Simulation summary

Calculations on Y3PdHg2 (P-3m1) with PET-OMAD-S (machine-learned potential) yield a volume per atom of 23.2 Å^3/atom.

With r2SCAN+SOC, we obtain for Mg2PtSi2 (P4/mbm) a D(E) averaged from about 0.2 eV below to about 0.2 eV above EF of 0.229 states/eV per atom.

With DFT-LDA, we obtain for SrCrF6 (R-3m) a D(E) averaged from about 0.2 eV below to about 0.2 eV above EF of 0.881 states/eV per atom, a spin polarization near EF of 100 % and a maximum site-projected spin moment of 1.862 μ_B.

With hybrid DFT (HSE06), we obtain for MgZn2Se3 (I-4m2) (under biaxial strain of -2% in the (001) plane) a calculated electronic band gap of 2.77 eV.